Q: What does DFT (r2SCAN) give for delafossite NbCuN₂ (remark: without LO-TO splitting)?
A: The highest Γ-point phonon frequency is 777 cm^-1.

Task: estimate the DFT (r2SCAN) result for LaCoSn2 in Cmcm (element: Co).
Answer: avg. screening shift (Co 2p3/2) -0.38 eV